DFT results

Calculations on the reaction Cl* + aniline → NHPh* + HCl on α-cristobalite SiO2(101) with 4.9 Cl per nm² (1.63 nm² cell, gas at 10 Pa) with transition-state theory on HSE06-D3(BJ)//r2SCAN+rVV10 (remark: not checked against measurements) yield an Ea for desorption of the gaseous product (Arrhenius, 250 °C) of 0.23 eV and a 250 °C desorption rate constant of the gaseous product, as log10(k/s⁻¹) of 12.8.